hydroxylated (110) face of rutile SnO2 with 4.7 terminal OH and 4.7 bridging OH per nm², reaction O-Sn(tBu)(NMe2)2* + H2O → O-Sn(tBu)(NMe2)(OH)* + HNMe2 (co-reactant's ligand exchange; following O-H* + Sn(tBu)(NMe2)3 → O-Sn(tBu)(NMe2)2* + HNMe2; the grafted Sn is bonded to one O of the surface), 1.29 nm² cell by transition-state theory on r2SCAN+rVV10 (remark: this method missed its lab check on barriers; a lower path may exist; sensitive to the slab's thickness) -> lg(r/s⁻¹) per free surface site, gas → TS, 1 Torr, 100 °C 4.7, lg(r/s⁻¹) per free surface site, gas → TS, 1 Torr, 200 °C 4.2, lg(r/s⁻¹) per free surface site, gas → TS, 1 Torr, 300 °C 3.8, lg(r/s⁻¹) per free surface site, gas → TS, 1 Torr, 400 °C 3.6, log10 of the surface reaction rate constant in s⁻¹, starting from the adsorbed state, at 100 °C 7.6, log10 of the surface reaction rate constant in s⁻¹, starting from the adsorbed state, at 200 °C 8.8
(111) surface of germanium with every outermost atom terminated by a single hydrogen atom, etch step (*Ge)SiH(OH)2 + HCl(g) → *GeH + SiHCl(OH)2(g) (HCl breaking the last Si-Ge back bond), 1.25 nm² cell by transition-state theory on r2SCAN+rVV10 (remark: this method missed its lab check on barriers) -> common logarithm of the rate in s⁻¹ per empty site for crossing the barrier from the gas at 1 Torr and 25 °C -11.5, common logarithm of the rate in s⁻¹ per empty site for crossing the barrier from the gas at 1 Torr and 250 °C -5.7, common logarithm of the rate in s⁻¹ per empty site for crossing the barrier from the gas at 1 Torr and 600 °C -2.5, log10 k (k in s⁻¹, reaction from the adsorbed state, 25 °C) -6.6, log10 k (k in s⁻¹, reaction from the adsorbed state, 250 °C) 1.3, log10 k (k in s⁻¹, reaction from the adsorbed state, 600 °C) 5.5